Computed values

Compound, Space group, Theory, Remark, Result
BiCm3Sn4O14, #166, r2SCAN, -, "electrons per atom (filled shells, O 2p) 5.0; band centre from the valence band top (filled shells, O 2p) -3.01 eV"
BaAgZnSb2, I-4m2, r2SCAN+rVV10, -, "electrons per atom (filled shells, Ba 5p) 6.0; band centre from the Fermi level (filled shells, Ba 5p) -13.92 eV; electrons per atom (filled shells, Ag 4d) 9.8; band centre from the Fermi level (filled shells, Ag 4d) -4.97 eV; electrons per atom (filled shells, Zn 3d) 10; band centre from the Fermi level (filled shells, Zn 3d) -7.54 eV"
C16H10F4O2S2, #15, r2SCAN+rVV10, -, electron mass (at 29° from [101]) 5.2 m_e; electron mass (at 13° from [10−1]) 13 m_e; electron mass (along b) 38 m_e
F2 Fe1 Li3 O8 P2 V1, #2, r2SCAN+U, -, volume 10 Å³/atom
Co3 Dy4 Ga16, #123, r2SCAN, -, states at the Fermi level 0.16 per eV per atom
Pt1 Rh4 Ru4, #139, r2SCAN, -, permittivity at 633 nm (ε1) -36; permittivity at 633 nm (ε2) 40
ν-DyBO3, -, r2SCAN shifted to the HSE06 gap, 4f levels left out, onset of direct absorption at 1 per μm 7.50 eV; calculated onset above band gap 0.23 eV; onset of direct absorption at 10 per μm 7.91 eV; direct absorption at 589 nm 0.00 per μm; efficiency of an ideal solar cell 0.5 μm thick by direct absorption 0.0 %
Rh1 Sb1 Y1, #62, r2SCAN, -, states at the Fermi level 0.45 per eV per atom
C1 La1 Ru2 Si1, #63, r2SCAN, -, unscreened plasma energy of free electrons 3.41 eV; least unscreened plasma energy over polarisations 2.70 eV; lowest plasmon 15.89 eV; sunlight absorbed by an opaque piece 47 %; daylight through a 10 nm film 26 %; width of hyperbolic range 0.00 eV
C15 GdFe2, #227, r2SCAN, -, volume 17 Å³/atom
Ba5 O21 Tm8 Zn4, #87, r2SCAN, -, hole mass (in the ab plane) 6.0 m_e; hole mass (along c) 0.58 m_e
Ce1 K1 O4 Ti1, #129, r2SCAN+U, -, site moments (Ce) 0.93 μB